DFT results

r2SCAN meta-GGA gives MnTa2Se4 (space group C2/m) (remark: without LO-TO splitting) an ω$_{max}$(Γ) of 268 cm-1.
r2SCAN meta-GGA predicts that AgCu2GeF8 (space group P-1) (remark: without LO-TO splitting) has an ω$_{max}$(Γ) of 620 cm-1.
r²SCAN+rVV10 gives TlHoSe$_2$ (space group #166) (remark: without LO-TO splitting) an ω$_{max}$(Γ) of 168 cm-1.
r2SCAN meta-GGA gives BiHfSbO$_6$ (space group #163) (remark: without LO-TO splitting) an ω$_{max}$(Γ) of 655 cm-1.
r2SCAN meta-GGA predicts that SrMg(SO$_4$)$_2$ (space group #148) (remark: without LO-TO splitting) has an ω$_{max}$(Γ) of 1178 cm-1.
r2SCAN meta-GGA predicts that Ca$_3$MnN$_4$ (space group #62) (remark: without LO-TO splitting) has an ω$_{max}$(Γ) of 848 cm-1.
r2SCAN meta-GGA predicts that Ga$_2$Al$_2$GeO$_8$ (space group #12) (remark: without LO-TO splitting) has an ω$_{max}$(Γ) of 888 cm-1.
r2SCAN meta-GGA gives TlCoUS$_3$ (space group #63) (remark: without LO-TO splitting) an ω$_{max}$(Γ) of 306 cm-1.
r²SCAN+rVV10 predicts that PtSe$_2$ (space group #166) (remark: without LO-TO splitting) has an ω$_{max}$(Γ) of 235 cm-1.
r2SCAN meta-GGA gives CaCuTi(PO4)3 (space group R3c) (remark: has imaginary modes; without LO-TO splitting) an ω$_{max}$(Γ) of 1187 cm-1.
r²SCAN+rVV10 gives Bi$_2$AuF$_{12}$ (space group #2) (remark: without LO-TO splitting) an ω$_{max}$(Γ) of 594 cm-1.
r²SCAN+U gives Ca$_2$CrWO$_6$ (space group #2) (remark: has imaginary modes; without LO-TO splitting) an ω$_{max}$(Γ) of 845 cm-1.